Simulation summary

PBEsol+DMFT predicts that Cu2CrSnSe4 (space group I-42m) has a largest local d moment surviving at long times in the paramagnet of 4.388 μB and a max. d-shell μ_inst of 4.466 μB.

PBEsol+D3(BJ) gives the calcium potassium selenide CaK₂Se₂ (space group P3̄m1, No. 164) (biaxially strained by +0.8% in the (101̄0) plane) an electron effective mass m* of 0.24 mₑ.

SOGGA gives InAl5As4Bi2 (space group P3m1) a lowest zone-center optical phonon frequency (negative if imaginary) of 14.02 cm-1.

PBEsol predicts that the W-Cu-Ag-Ga compound W₄CuAgGa₂ (space group Pm, No. 6) has a mean atomic volume of 15.3 Å³/atom.

PBEsol+SOC predicts that RuGaF6 (space group R-3) has a maximum site-projected spin moment of 0.525 μB and a magnitude of the largest atomic orbital magnetic moment of 0.118 μB.

PET-OMat-S (machine-learned potential) gives La4SnPbO10 (space group P2/m) (+3% uniaxial strain along [010]) a mean atomic volume of 14.3 Å³/atom.

HSE06 gives Cs2TeBr6 (space group Fm-3m) (on the lattice of Cs2TeI6) a mean nearest-neighbor separation of 3.055 Å and a mean first-shell distance at the Br site of 2.715 Å.

MACE-MPA-0 (machine-learned potential) predicts that the platinum vanadium nickel germanide Pt₂VNiGe₂ (space group P4̄m2, No. 115) has a formation energy from the elements of -0.32 eV/atom.

PBEsol gives Cu₂NF (space group I4₁/amd, No. 141) a mean atomic volume of 10.2 Å³/atom.

r²SCAN+SOC predicts that the niobium silicide Nb₃Si (space group I4̄, No. 82) has a N(E) within ~0.4 eV of EF of 0.754 states/eV per atom.

HSE06 gives the calcium magnesium zinc selenide CaMgZn₂Se₄ (space group Imm2, No. 44) an energy difference ΔE with respect to the Amm2 ordered configuration of 4.526 meV per atom.

r²SCAN+rVV10 gives the Sc-Zr-Fe compound Sc₄ZrFe₅ (space group P4/mmm, No. 123) (remark: doubtful: the cell's symmetry or starting geometry may have kept it from a lower structure) a mean atomic volume of 16.8 Å³/atom.

SOGGA predicts that Hg₂Cd₃S₄Te (space group R3m, No. 160) (biaxially strained by +1.5% in the (101̄0) plane) has an E(ε) − E(0) of 2.228 meV per atom and a mean biaxial stress (tension positive) of 1.054 GPa.

HSE06 predicts that Rb₂K₂AgAuP₂ (space group Pm, No. 6) (biaxially strained by +1.5% in the (010) plane, cell otherwise fixed) has a theoretical lowest direct band-gap energy E_dir of 1.737 eV, an E(ε) − E(0) of 2.135 meV per atom and a mean biaxial stress (tension positive) of 0.764 GPa.

TASK gives Ga2SeTe2 (space group Imm2) (+2.25% uniaxial strain along [100], other dimensions held) a reciprocal of the direction-averaged inverse hole effective mass of 0.990 mₑ.

PET-OMat-S (machine-learned potential) predicts that the W-Mo-Ir-Ru compound WMoIr₂Ru₄ (space group Amm2, No. 38) has a formation energy from the elements of -0.22 eV/atom.